Calculated properties

formula & system & method & remark & result \\
\hline
gas-phase electron-impact dissociative ionization Ir(O)H + e⁻ → H⁺ + IrO + 2e⁻ & - & PBE0-D3(BJ)//ωB97X-D3(BJ) & not checked against measurements; a ground state's spin is unsure & thermodynamic energy threshold E_thr at 0 K 16.64 eV \\
a-InGaZnO4 & Zn atom (bonded to 4 O; 2.62 Å from the defect) at interstitial H (charge +1; as a hydroxyl; nearest metals Ga at 2.5 Å, Zn at 2.6 Å, Zn at 2.7 Å, In at 2.7 Å and Zn at 3.1 Å) & r²SCAN & such values missed their lab check; a learned potential made the glass & C_Q(⁶⁷Zn) 29.9 MHz; quadrupole asymmetry parameter η 0.72 \\